Simulation summary

| Formula | Symmetry | Case | Functional | Remark | Result |
|---|---|---|---|---|---|
| AgBi2RhO6 | R3 | holes | HSE06 + SOC | - | thermopower S with 1e+18 carriers/cm³ at 600 K 726 uV/K; thermopower S with 1e+19 carriers/cm³ at 600 K 568 uV/K; thermopower S with 1e+20 carriers/cm³ at 600 K 371 uV/K; thermopower S with 1e+21 carriers/cm³ at 600 K 177 uV/K |
| hexagonal LaPPd | P63/mmc | p-type carriers | HSE06 + SOC | - | thermopower S with 1e+18 carriers/cm³ at 600 K -9 uV/K; thermopower S with 1e+19 carriers/cm³ at 600 K -8 uV/K; thermopower S with 1e+20 carriers/cm³ at 600 K -5 uV/K; thermopower S with 1e+21 carriers/cm³ at 600 K 25 uV/K |
| Ba2YAuO6 | Fm-3m | electrons | HSE06 + SOC | - | thermopower S with 1e+18 carriers/cm³ at 600 K -726 uV/K; thermopower S with 1e+19 carriers/cm³ at 600 K -528 uV/K; thermopower S with 1e+20 carriers/cm³ at 600 K -331 uV/K; thermopower S with 1e+21 carriers/cm³ at 600 K -146 uV/K |
| In2Te2Se | I41md | holes | r²SCAN + SOC | - | thermopower S with 1e+18 carriers/cm³ at 600 K 587 uV/K; thermopower S with 1e+19 carriers/cm³ at 600 K 393 uV/K; thermopower S with 1e+20 carriers/cm³ at 600 K 224 uV/K; thermopower S with 1e+21 carriers/cm³ at 600 K 96 uV/K |
| monoclinic ordered In0.5GaAl0.5O3 | C2/c | p-type carriers | HSE06 + SOC | - | thermopower S with 1e+18 carriers/cm³ at 600 K 753 uV/K; thermopower S with 1e+19 carriers/cm³ at 600 K 555 uV/K; thermopower S with 1e+20 carriers/cm³ at 600 K 356 uV/K; thermopower S with 1e+21 carriers/cm³ at 600 K 159 uV/K |
| rhombohedral Li2O11Ta4 | R-3c | electrons as charge carriers | r²SCAN + SOC | - | thermopower S with 1e+18 carriers/cm³ at 600 K -712 uV/K; thermopower S with 1e+19 carriers/cm³ at 600 K -513 uV/K; thermopower S with 1e+20 carriers/cm³ at 600 K -315 uV/K; thermopower S with 1e+21 carriers/cm³ at 600 K -117 uV/K |
| trigonal actinium oxide | P-3m1 | electrons as charge carriers | HSE06 + SOC | - | thermopower S with 1e+18 carriers/cm³ at 600 K -450 uV/K; thermopower S with 1e+19 carriers/cm³ at 600 K -260 uV/K; thermopower S with 1e+20 carriers/cm³ at 600 K -136 uV/K; thermopower S with 1e+21 carriers/cm³ at 600 K -112 uV/K |
| Y2ZnSe4 | Fd-3m | holes | HSE06 + SOC | - | thermopower S with 1e+18 carriers/cm³ at 600 K 586 uV/K; thermopower S with 1e+19 carriers/cm³ at 600 K 389 uV/K; thermopower S with 1e+20 carriers/cm³ at 600 K 201 uV/K; thermopower S with 1e+21 carriers/cm³ at 600 K 68 uV/K |
| Sr2ZnO3 | Pnma | electrons | r²SCAN + SOC | - | thermopower S with 1e+18 carriers/cm³ at 600 K -448 uV/K; thermopower S with 1e+19 carriers/cm³ at 600 K -255 uV/K; thermopower S with 1e+20 carriers/cm³ at 600 K -95 uV/K |
| Ga7Se10 | R32 | holes | HSE | The holes are so heavy that they may hop rather than move in bands, which the calculation assumes | thermopower S with 1e+18 carriers/cm³ at 600 K 715 uV/K; thermopower S with 1e+19 carriers/cm³ at 600 K 516 uV/K; thermopower S with 1e+20 carriers/cm³ at 600 K 317 uV/K; thermopower S with 1e+21 carriers/cm³ at 600 K 121 uV/K |
| monoclinic ordered Mg0.5Cd0.5O | Cm | electrons as charge carriers | r²SCAN + SOC | - | thermopower S with 1e+18 carriers/cm³ at 600 K -418 uV/K; thermopower S with 1e+19 carriers/cm³ at 600 K -227 uV/K; thermopower S with 1e+20 carriers/cm³ at 600 K -79 uV/K |
| SrRh2(P2O7)2 | P-1 | holes | r²SCAN + SOC | - | thermopower S with 1e+18 carriers/cm³ at 600 K 744 uV/K; thermopower S with 1e+19 carriers/cm³ at 600 K 546 uV/K; thermopower S with 1e+20 carriers/cm³ at 600 K 348 uV/K; thermopower S with 1e+21 carriers/cm³ at 600 K 151 uV/K |
| tetragonal ordered Mg0.5Cd0.5GeAs2 | I-4 | electrons as charge carriers | HSE06 + SOC | - | thermopower S with 1e+18 carriers/cm³ at 600 K -271 uV/K; thermopower S with 1e+19 carriers/cm³ at 600 K -114 uV/K; thermopower S with 1e+20 carriers/cm³ at 600 K -102 uV/K |
| triclinic C6H12MgO14P2 | P-1 | electrons as charge carriers | r²SCAN + SOC | - | thermopower S with 1e+18 carriers/cm³ at 600 K -722 uV/K; thermopower S with 1e+19 carriers/cm³ at 600 K -523 uV/K; thermopower S with 1e+20 carriers/cm³ at 600 K -324 uV/K; thermopower S with 1e+21 carriers/cm³ at 600 K -120 uV/K |
| orthorhombic BHNa2O3 | Pnma | p-type carriers | HSE06 + SOC | - | thermopower S with 1e+18 carriers/cm³ at 600 K 794 uV/K; thermopower S with 1e+19 carriers/cm³ at 600 K 596 uV/K; thermopower S with 1e+20 carriers/cm³ at 600 K 398 uV/K; thermopower S with 1e+21 carriers/cm³ at 600 K 200 uV/K |
| rhombohedral AlAsCdSe | R3m | electrons as charge carriers | r²SCAN + SOC | - | thermopower S with 1e+18 carriers/cm³ at 600 K -318 uV/K; thermopower S with 1e+19 carriers/cm³ at 600 K -142 uV/K; thermopower S with 1e+20 carriers/cm³ at 600 K -46 uV/K |
| monoclinic barium molybdate | P21/m | electrons as charge carriers | HSE06 + SOC | The electrons are so heavy that they may hop rather than move in bands, which the calculation assumes | thermopower S with 1e+18 carriers/cm³ at 600 K -848 uV/K; thermopower S with 1e+19 carriers/cm³ at 600 K -649 uV/K; thermopower S with 1e+20 carriers/cm³ at 600 K -451 uV/K; thermopower S with 1e+21 carriers/cm³ at 600 K -253 uV/K |
| monoclinic C6H4CdN4S2 | P21/m | electrons as charge carriers | HSE06 + SOC | - | thermopower S with 1e+18 carriers/cm³ at 600 K -754 uV/K; thermopower S with 1e+19 carriers/cm³ at 600 K -555 uV/K; thermopower S with 1e+20 carriers/cm³ at 600 K -357 uV/K; thermopower S with 1e+21 carriers/cm³ at 600 K -155 uV/K |
| cubic Cs3F6Tb | Fm-3m | electrons as charge carriers | r²SCAN + SOC | - | thermopower S with 1e+18 carriers/cm³ at 600 K -490 uV/K; thermopower S with 1e+19 carriers/cm³ at 600 K -294 uV/K; thermopower S with 1e+20 carriers/cm³ at 600 K -121 uV/K |
| Cu2SnS3 | Cc | electrons | r²SCAN + SOC | The undoped crystal's own electrons and holes change the coefficient by 10 μV/K or more up to 10¹⁸ per cm³ at 300 K, up to 10¹⁹ at 600 K and up to 10²⁰ at 900 K, and the second set's often at heavier doping and lower temperature too. Those values hang on the gap, and on giving electrons and holes the same relaxation time. r2SCAN usually makes a gap too narrow. HSE06 gives these bands a gap of 0.57 eV | thermopower S with 1e+18 carriers/cm³ at 600 K -23 uV/K; thermopower S with 1e+19 carriers/cm³ at 600 K -55 uV/K; thermopower S with 1e+20 carriers/cm³ at 600 K -99 uV/K |
| Ba3InB9O18 | P63/m | holes | r²SCAN + SOC | - | thermopower S with 1e+18 carriers/cm³ at 600 K 761 uV/K; thermopower S with 1e+19 carriers/cm³ at 600 K 562 uV/K; thermopower S with 1e+20 carriers/cm³ at 600 K 364 uV/K; thermopower S with 1e+21 carriers/cm³ at 600 K 166 uV/K |
| Ba3Lu4O9 | R32 | holes | r²SCAN + SOC | The holes are so heavy that they may hop rather than move in bands, which the calculation assumes | thermopower S with 1e+18 carriers/cm³ at 600 K 817 uV/K; thermopower S with 1e+19 carriers/cm³ at 600 K 619 uV/K; thermopower S with 1e+20 carriers/cm³ at 600 K 421 uV/K; thermopower S with 1e+21 carriers/cm³ at 600 K 227 uV/K |
| alpha-O5TiY2 | - | electrons as charge carriers | HSE06 + SOC | - | thermopower S with 1e+18 carriers/cm³ at 600 K -712 uV/K; thermopower S with 1e+19 carriers/cm³ at 600 K -514 uV/K; thermopower S with 1e+20 carriers/cm³ at 600 K -315 uV/K; thermopower S with 1e+21 carriers/cm³ at 600 K -120 uV/K |
| monoclinic sodium phosphite | P21/c | electrons as charge carriers | HSE06 + SOC | - | thermopower S with 1e+18 carriers/cm³ at 600 K -670 uV/K; thermopower S with 1e+19 carriers/cm³ at 600 K -471 uV/K; thermopower S with 1e+20 carriers/cm³ at 600 K -275 uV/K; thermopower S with 1e+21 carriers/cm³ at 600 K -91 uV/K |